HSE06 (partly with r2SCAN force constants) + T-matrix and Boltzmann transport predicts that the point defect La<sub>Si</sub> in β-carborundum (q = -1, n<sub>def</sub> = 1 × 10²⁰ cm⁻³, no scattering by free carriers) (remark: the same calculation in r2SCAN missed its lab check on dopants that give free carriers; the defect's scattering is probably a little low; may not be converged in the phonon mesh; from a small supercell, whose images affect the defect strongly) has a κ<sub>lat</sub> at 300 K with the defect modeled as a pure force-constant perturbation of 224 W/(m·K).
PBEsol (partly with r2SCAN force constants) + T-matrix and Boltzmann transport predicts that N on O's site in α-Al2O3 [R-3c] (charge -1, no free-carrier scattering, 1e20 defects/cm³, averaged over directions) (remark: the same calculation in r2SCAN missed its lab check on dopants that give free carriers; the defect's scattering is probably a little low) has a k<sub>L</sub> (T = 300 K, boundary scattering length 20 nm) of 12.2 W/(m·K), a k<sub>L</sub> (T = 300 K, boundary scattering length 100 nm) of 20.4 W/(m·K) and a k<sub>L</sub> (T = 300 K, boundary scattering length 1000 nm) of 30.0 W/(m·K).
HSE06 (partly with r2SCAN force constants) + T-matrix and Boltzmann transport gives the point defect C<sub>Hf</sub> in monoclinic hafnium(IV) oxide [No. 14] (charge state -4, off-site C (interstitial–vacancy-like), free-carrier scattering neglected, defect concentration 1×10²⁰ cm⁻³, directionally averaged) (remark: the same calculation in r2SCAN missed its lab check on dopants that give free carriers; the defect's scattering is probably a little low; the host's anharmonic force constants fit less well than usual) a κ<sub>lat</sub> at 300 K with the defect modeled as a pure force-constant perturbation of 7.98 W/(m·K).
r2SCAN + T-matrix and Boltzmann transport gives O on Si's site in diamond cubic Si [Fd-3m] (neutral, O relaxed off the site, like an interstitial beside a vacancy) (remark: this method missed its lab check; rough, as it's largely extrapolated to long waves) a k<sub>L</sub> (300 K, defect conc. 1e21 cm⁻³) of 15.8 W/(m·K).
r2SCAN + T-matrix and Boltzmann transport gives Na on Mg's site in MgO [Fm-3m] (charge -1, no free-carrier scattering, 1e20 defects/cm³) (remark: this method missed its lab check on dopants that give free carriers; the defect's scattering is probably a little low) a κ<sub>lat</sub> at 300 K with the defect modeled as a pure force-constant perturbation of 49.9 W/(m·K).
PBEsol (partly with r2SCAN force constants) + T-matrix and Boltzmann transport predicts that substitutional vanadium in cubic diamond (carbon) (q = -1, S = 2/2, without phonon–carrier scattering, n<sub>def</sub> = 1×10²⁰ cm⁻³) (remark: the same calculation in r2SCAN missed its lab check on dopants that give free carriers; leaves out scattering by the defect's spin or reorientation; from a small supercell, whose images affect the defect strongly) has a κ<sub>lat</sub> at 300 K with the defects modeled as pure mass disorder of 715 W/(m·K) and a κ<sub>lat</sub> at 300 K with the defect modeled as a pure force-constant perturbation of 686 W/(m·K).
PBEsol (partly with r2SCAN force constants) + T-matrix and Boltzmann transport predicts that the point defect Hf<sub>Si</sub> in beta-trisilicon tetranitride (neutral defects, 1 × 10²⁰ cm⁻³, directionally averaged) (remark: the same calculation in r2SCAN missed its lab check; this method makes the pure crystal's conductivity far too high) has a κ<sub>lat</sub> at 300 K with the defects modeled as pure mass disorder of 59.2 W/(m·K) and a κ<sub>lat</sub> at 300 K with the defect modeled as a pure force-constant perturbation of 81.1 W/(m·K).
HSE06 (partly with r2SCAN force constants) + T-matrix and Boltzmann transport predicts that La on B's site in BN [F-43m] (neutral) (remark: the same calculation in r2SCAN missed its lab check; from a small supercell, whose images affect the defect strongly) has a lattice thermal conductivity at 300 K for a defect concentration of 1 × 10¹⁷ cm⁻³ of 897 W/(m·K), a phonon thermal conductivity at 300 K and a defect density of 1 × 10¹⁸ cm⁻³ of 852 W/(m·K), a k<sub>L</sub> (300 K, defect conc. 1e19 cm⁻³) of 660 W/(m·K), a phononic thermal conductivity at 300 K with 1 × 10²⁰ defects per cubic centimeter of 265 W/(m·K) and a k<sub>L</sub> (300 K, defect conc. 1e21 cm⁻³) of 60.4 W/(m·K).